Computed values

With r2SCAN+rVV10//rev-vdW-DF2, we obtain for the reaction Ru(Me-amd)* + O* → Ru* + CH3NC(CH3)(O)NCH3* on Ru(10-11) (Me-amd: N,N'-dimethylacetamidinate) (remark: this method puts whole depositions too far uphill) a reaction energy (each species adsorbed separately) of 0.91 eV.

Calculations on the reaction PhCOOH → C7H5O2* + H* (by C-H scission; PhCOOH = benzoic acid) on clean Mo(110) (in-plane cell area 1.12 nm²) with r2SCAN+rVV10 (remark: not checked against measurements) yield a reaction energy (from the separated reactants to the adsorbed products) of -4.17 eV.